Formula & System & Functional & Result \\
\hline
gaseous MnOBr2⁺ & quintet, rearranged, cation of: dibromooxomanganese & ωB97X-D3(BJ) & manganese–oxygen distance 1.789 Å; minimum Mn-Br distance 2.214 Å \\
gaseous Mn(O2CH)2 & name: bis(formato)manganese & ωB97X-D3(BJ) & distance from central Mn to ligand O 2.114 Å; smallest angle between two Mn–O bonds at the same Mn atom 63 °; maximum bond angle θ(O-Mn-O) 137 ° \\
gaseous MnOF2 & name: difluorooxomanganese & ωB97X-D3(BJ) & manganese–oxygen distance 1.548 Å; distance from central Mn to ligand F 1.729 Å; F–Mn–F angle 124 °; ∠F–Mn–O 118 ° \\
gaseous Mn(OH)(CO)3⁺ & sextet, cation of: tricarbonyl(hydroxo)manganese & ωB97X-D3(BJ) & distance from central Mn to ligand O 1.793 Å; shortest center-to-ligand Mn-C distance 2.290 Å; longest Mn(center)–C(ligand) distance 2.318 Å; smallest angle between two Mn–C bonds at the same Mn atom 105 °; maximum bond angle θ(C-Mn-C) 107 °; smallest angle between Mn–C and Mn–O bonds at the same Mn atom 105 ° \\
gaseous MnOBr⁺ & sextet, rearranged, cation of: bromooxomanganese & ωB97X-D3(BJ) & manganese–oxygen distance 1.831 Å; manganese–bromine distance 2.533 Å; ∠Br–Mn–O 46 ° \\
gaseous Mn(OAc)2⁺ & quintet, cation of: bis(acetato)manganese & ωB97X-D3(BJ) & distance from central Mn to ligand O 1.908 Å; smallest angle between two Mn–O bonds at the same Mn atom 69 °; maximum bond angle θ(O-Mn-O) 180 ° \\
gaseous MnOBr⁻ & sextet, anion of: bromooxomanganese & ωB97X-D3(BJ) & manganese–oxygen distance 1.694 Å; manganese–bromine distance 2.465 Å; ∠Br–Mn–O 180 ° \\